formula & space group & system & method & remark & result \\
\hline
4H-silicon carbide & P6$_3$mc, no. 186 & Mg–Be complex (MgSi–BeSi), in its lowest form at each charge & r2SCAN meta-GGA & the spin is unsure; its two charges lie on unlike sites or axes; not checked against measurements & (−1/−2) defect level above the top of the valence band 0.86 eV; pressure coefficient of the (-1/-2) charge transition level with respect to the valence band edge 3 meV/GPa; pressure dependence of the (-1/-2) level depth below E$_C$, d(E$_C$ − E$_T$)/dP -1 meV/GPa \\
hafnium oxide (HfO$_2$) & Pca2$_1$, no. 29 & vacancy–Sc complex (VO–ScHf), in its lowest form at each charge & HSE06 hybrid DFT & not checked against measurements & (+1/0) defect level above the top of the valence band 4.09 eV; pressure coefficient of the (+1/0) charge transition level with respect to the valence band edge -7 meV/GPa; pressure dependence of the (+1/0) level depth below E$_C$, d(E$_C$ − E$_T$)/dP 15 meV/GPa \\
HZO (HfZrO$_4$) & Pc, no. 7 & zirconium–oxygen divacancy (VZr–VO), on the O site with 1 Hf + 2 Zr neighbours at a mean 2.11 Å, net spin 1 μB at charge +1 and 0 μB at charge 0, in a metastable form at charge +1 & r2SCAN meta-GGA & this method missed its lab check & (+1/0) defect level above the top of the valence band 0.26 eV; (+1/0) defect level below the bottom of the conduction band 4.20 eV \\